First-principles data

DFT-PBEsol run on tetragonal P42/nmc HfO2 with Ca and Ta substituting 6.25% and 12.5% of the cations, respectively, 0 GPa, Hf26Ta4Ca2O64 quasirandom supercell, single configuration (remark: the same calculation in r2SCAN+rVV10 missed its lab check; the tetragonal cell is distorted, and is tetragonal only on average) finished: energy relative to the polar orthorhombic Pca2_1 phase = 44.3 meV per formula unit
PBEsol on HSE06 geometries run on Si2N2O (space group Cmc21), C on N's site next to N on O's site, charge +1, spin 1/2, about C1 symmetry, nucleus: Si with 1 O at 1.62 Å and 3 N at 1.72 to 1.76 Å, 5.57 Å from the atom with the most spin (remark: the isotropic part lacks core polarization) finished: ²⁹Si Fermi contact term = -8.57 MHz, A_dip(²⁹Si) (A∥ = A_iso + 2A_dip) = -0.96 MHz
LAK on r²SCAN geometries run on amorphous ternary oxide containing indium and gallium in a mole ratio of 2 to 1, Ga atom (bonded to 5 O; 3.65 Å from the defect) at interstitial H (charge +1; as a hydroxyl; nearest metals In at 2.6 Å, In at 2.8 Å, In at 2.8 Å, Ga at 3.3 Å and In at 3.6 Å) (remark: such values missed their lab check; a learned potential made the glass) finished: C_Q(⁷¹Ga) = -17.0 MHz
r²SCAN+rVV10 run on Ge4SeS3 (space group P-1), platinum at an interstitial site, ordered alloy finished: dNN(Pt–Ge) at q = +2 = 2.34 Å, dNN(Pt–S) at q = 0 = 2.31 Å
DFT-r2SCAN run on added V atom in a-Cu50Ta50, initially placed in the largest voids and relaxed, averaged over sites (remark: not checked against measurements; a learned potential made the glass) finished: incorporation energy with respect to bulk V = 0.77 eV, E_sol at the TS of the minimum-barrier hop (vs. bulk V) = 1.77 eV
rev-vdW-DF2 run on reaction Mo((CH3)3CN)2Cl2* → Mo(CH3C(CH2)(CH3)N)((CH3)3CN)Cl2* + H* on Mo(110) precovered with 3.4 C2H5 per nm², surface cell area 1.75 nm² finished: d(C–H) at the transition state for the bond being cleaved = 1.52 Å, magnitude of the TS imaginary frequency with the slab atoms held fixed = 1038 cm^-1, transition-state net Bader charge of the adsorbate = -2.42 e, ZPE correction to Ea,fwd = -0.17 eV
r²SCAN+rVV10 run on Si52N56H16 supercell representing Si-rich amorphous SiN:H with 13 at% H, one triplet O2 molecule, static, min.-energy site, 1 cell, d(center–nearest atom) = 2.04 Å in pristine glass, min. contact d(O···H) = 2.13 Å (remark: the glass is a bond-switching model; the search can miss sites where the gas takes an electron or reacts) finished: highest harmonic vibrational wavenumber of the guest in the rigid glass = 1570 cm^-1, ω_harm of the guest (2nd highest mode, fixed host) = 200 cm^-1, 3rd highest harmonic frequency of the guest (host atoms fixed) = 160 cm^-1, 4th highest harmonic frequency of the guest (host atoms fixed) = 120 cm^-1, 5th highest harmonic frequency of the guest (host atoms fixed) = 100 cm^-1, 6th highest harmonic frequency of the guest (host atoms fixed) = 70 cm^-1
HSE06 on r²SCAN geometries run on amorphous ternary oxide containing indium and zinc in a mole ratio of 1 to 3, In atom (with a share of the trapped electrons; neighbours O at 2.14, 2.15, 2.26 and 2.42 Å; nearest metal In at 2.84 Å; 2.02 Å from the defect) at an O vacancy holding one H (charge -1; as H on metal; the missing O was bonded to 3 In and 1 Zn; nearest metals In at 1.6 Å, In at 2.0 Å, Zn at 2.3 Å, In at 2.7 Å and In at 3.6 Å) (remark: such values missed their lab check, which had only other elements; a learned potential made the glass; it may ionize in a larger cell; metals trap two of the electrons, and in HSE06 such forms are almost never as stable as charge +1; the sign means little, as η is near 1) finished: ¹¹⁵In NMR quadrupolar coupling parameter C_Q = 233 MHz, EFG asymmetry parameter η = 0.88
r²SCAN on r²SCAN+rVV10 geometries run on bare β-Ga2O3(010), surface Ga atom (bonded to 3 O, and to 2 F of the adsorbate; 0.1 Å above the adsorbate-free surface's top heavy atom) beside reacted MoF6 (split into F4Mo (on Ga and O) and 2 × F (on Ga)), coverage 0.73 per nm² (remark: the surface is metastable, as it has a lower form; other products may be lower) finished: Bader charge on Ga in the ground state = 2.00 e, Bader charge on Ga in the core-hole state, including the charge of the hole = 2.40 e
DLPNO-CCSD(T)/CBS//B3LYP-D4 plus ωB97M-V/SMD solvation run on aqueous-phase Ge–O bond cleavage by H2O in the Ge(OH)3-OSiH3 model cluster for the oxide of SiGe, no added explicit waters, c(etchant) = 1 mol dm⁻³, adduct-free direct pathway (remark: this method missed its lab check) finished: relative Gibbs energy of the pre-reactive complex (25 °C, separated reactants as zero) = 12.8 kJ mol⁻¹, G_rel(TS) referenced to separated reactants, Ge-O bond making, Ge-O bond breaking plus H transfer, 25 °C = 122.1 kJ mol⁻¹, ΔGPC relative to isolated reactants (T = 25 °C) = 26.2 kJ mol⁻¹
DFT-r2SCAN run on β-Si3N4 (space group P63/m), C on N's site next to a vacancy of N, on the N site with 3 Si neighbours at a mean 1.73 Å and the N site with 3 Si neighbours at a mean 1.74 Å, net spin 0 μB at charge 0 and 1 μB at charge -1 finished: mass-weighted lattice relaxation ΔQ between the 0 and -1 charge states = 4.04 amu^½ Å, largest atomic displacement between the 0 and -1 charge states = 0.58 Å
r²SCAN-D4//ωB97X-D3(BJ) run on pre-reaction complex of the gas-phase protolysis Ti(NH2)3Br + NH3 → Ti(NH2)4 + HBr, singlet spin state (remark: not checked against measurements) finished: enthalpy relative to the separated reactants at 298 K = -37.3 kJ mol⁻¹